r2SCAN+rVV10 run on (101) surface of α-cristobalite SiO2 with a single-silanol density of 4.9 nm⁻², etch step (*O)3SiF + HF(g) + H2O(g) → (*O)2SiF2 + *OH + H2O(g) (HF breaking the Si-O back bond, with H2O as the proton's relay; biaxially strained by -4%), lateral cell size: 1.50 nm² finished: energy of the highest occupied state of the initial slab, referenced to vacuum = -8.29 eV, vacuum-referenced lowest unoccupied eigenvalue of the slab prior to the step = -1.46 eV, highest occupied eigenvalue of the reacted slab, referenced to the vacuum level, with no gas-phase products present = -8.51 eV, E_LUMO − E_vac of the slab (after the step, any gaseous product desorbed) = -1.61 eV
r2SCAN+rVV10 run on H-terminated Si(100)-(2×1) with one H per dimer atom, reaction Si-H* + SiH2(NHtBu)2 → Si-NHtBu* + SiH3(NHtBu) (ligand's swap with surface hydrogen), computational cell spanning 1.18 nm^2 (remark: its k-points omit Γ, so the gap may be too wide) finished: energy of the slab's highest occupied state with respect to vacuum prior to reaction = -5.26 eV, lowest unoccupied eigenvalue of the slab prior to the step (E_vac = 0) = -3.56 eV, E_HOMO (slab, vs. vacuum, after reaction, any gas product removed) = -4.79 eV
r2SCAN+rVV10 run on α-Al2O3(0001) hydroxylated to 15.3 bridging OH/nm², reaction O-H* + Al(iPr)3 → O-Al(iPr)2* + C3H8 (first ligand exchange), computational cell spanning 1.37 nm^2 finished: energy of the slab's highest occupied state with respect to vacuum prior to reaction = -5.57 eV, lowest unoccupied eigenvalue of the slab prior to the step (E_vac = 0) = -0.60 eV, E_HOMO (slab, vs. vacuum, after reaction, any gas product removed) = -5.21 eV, E_LUMO of the reacted slab vs. vacuum (any gas-phase product removed) = -1.05 eV
r2SCAN+rVV10 run on Ge(100)-(2×1), with one OH and one H on each dimer, and every OH on the same side of the row, etch step (*Ge)2(*GeH)Ge(OH) + HF(g) → (*Ge)2GeF(OH) + *GeH2 (HF breaking the Ge-Ge dimer bond), at the Ge that starts bonded to O at 1.80, Ge at 2.44, Ge at 2.45 and Ge at 2.51 Å, whose 2.51 Å bond breaks, 1.28 nm² cell (remark: its k-points omit Γ, so the gap may be too wide) finished: energy of the highest occupied state of the initial slab, referenced to vacuum = -5.08 eV, vacuum-referenced lowest unoccupied eigenvalue of the slab prior to the step = -3.68 eV
r2SCAN+rVV10 run on β-Si3N4(0001) with 6.0 NH2 and 6.0 NH per nm², reaction N-Zr(C5H5)(NH2)2* + NH3 → N-Zr(NH2)3* + CpH (co-reactant's ligand exchange; following N-H* + ZrCp(NMe2)3 → N-Zr(C5H5)(NMe2)2* + HNMe2 and then N-Zr(C5H5)(NMe2)2* + NH3 → N-Zr(C5H5)(NH2)(NMe2)* + HNMe2 and then N-Zr(C5H5)(NH2)(NMe2)* + NH3 → N-Zr(C5H5)(NH2)2* + HNMe2; the grafted Zr is bonded to one NH of the surface), 1.50 nm² cell finished: energy of the slab's highest occupied state with respect to vacuum prior to reaction = -4.38 eV, lowest unoccupied eigenvalue of the slab prior to the step (E_vac = 0) = -0.74 eV, out-of-plane dipole moment change per cell from the starting surface to the transition state (outward positive) = 0.10 e Å, net Hirshfeld charge on the reacting Zr centre at the saddle point = 0.99 e
r2SCAN+rVV10 run on hydroxylated monoclinic HfO2(001), with 7.6 bridging OH per nm², reaction O-H* + O-Ta(NMe2)4* → (O)2Ta(NMe2)3* + HNMe2 (later ligand exchange; following O-H* + Ta(NMe2)5 → O-Ta(NMe2)4* + HNMe2; the grafted Ta is bonded to two O and one OH of the surface), computational cell spanning 1.06 nm^2 finished: energy of the slab's highest occupied state with respect to vacuum prior to reaction = -4.79 eV, lowest unoccupied eigenvalue of the slab prior to the step (E_vac = 0) = -1.82 eV, out-of-plane dipole moment change per cell from the starting surface to the transition state (outward positive) = 0.01 e Å
r2SCAN+rVV10 run on clean β-Ga2O3(010) surface, etch step CHF3(g) → CF2 (near the surface, with no covalent bond to it) + F (on 2 Ga) + H (on 1 O) (CHF3 breaking its C-F bond), lateral cell size: 1.37 nm² (remark: the surface is metastable, as it has a lower form) finished: energy of the highest occupied state of the initial slab, referenced to vacuum = -6.44 eV, vacuum-referenced lowest unoccupied eigenvalue of the slab prior to the step = -4.57 eV, dipole change Δμ per cell along the outward surface normal (adsorbed-product state minus starting surface) = 0.34 e Å
r2SCAN+rVV10 run on SiC (4H polytype, (000-1) surface, each top C singly H-terminated), etch step (*Si)3CH + HCl(g) → (*Si)3CCl + H2(g) (HCl replacing H), lateral cell size: 0.98 nm² (remark: on the hexagonally stacked one of this polytype's two terraces) finished: energy of the highest occupied state of the initial slab, referenced to vacuum = -4.09 eV, vacuum-referenced lowest unoccupied eigenvalue of the slab prior to the step = -1.16 eV, change in surface-normal dipole per cell at the TS vs. the pre-reaction surface (outward positive) = -1.04 e Å